Computed values

| Compound | Space group | System | Method | Result | measured |
|---|---|---|---|---|---|
| tetragonal ordered Hf0.5Ti0.5O2 | P-4m2 | at 12 GPa | DFT (PBEsol) | theoretical bandgap energy 2.4 eV | Hf0.5Ti0.5O2 (orthorhombic, Pbcn): optical gap 3.42 eV (film, as deposited, indirect allowed transition, XPS Hf:Ti 0.48:0.52, optical absorption) |
| rhombohedral ordered AlP0.5As0.5 | R3m | -3% uniaxial strain along [0001] | PET-OMAD-S (machine-learned potential) | total energy per atom referenced to zero strain 7.451 meV atom⁻¹; stress along the uniaxial loading direction (positive for tension) -3.667 GPa | - |
| trigonal Sn2PtS5Se | P3m1 | -0.5% uniaxial strain along [0001] | PBE+D3(BJ) | total energy per atom referenced to zero strain 0.104 meV atom⁻¹; stress along the uniaxial loading direction (positive for tension) -0.139 GPa | - |
| cubic V4W4SnSi3 | P-43m | on the lattice of V4Co4SnSi3 | vdW-DF-cx | magnetic moment 0.2 μ_B/atom | - |
| β-Sn3N4 | P63/m | - | PET-MAD-S 1.6 (machine-learned potential) | C44 31.14 GPa | - |
| tetragonal NbFeZn2 | P4/mmm | - | PET-OMat-S (machine-learned potential) | E_form 0.0 eV atom⁻¹ | - |
| hexagonal NaAuTe | P63/mmc | -1% uniaxial strain along [0001] | DFT (PBE) | total energy per atom referenced to zero strain 0.293 meV atom⁻¹; stress along the uniaxial loading direction (positive for tension) -0.239 GPa | - |
| TaPtAl2 | I4/mmm | - | DFT (PBEsol) | crystallographic density Dx 11.53 g/cm3; mean nearest-neighbour (NN) spacing 2.789 Å; lattice parameter a 3.983 Å; cell length c 7.810 Å; mean distance d_avg of the 12 nearest atoms from the Pt site 2.798 Å | - |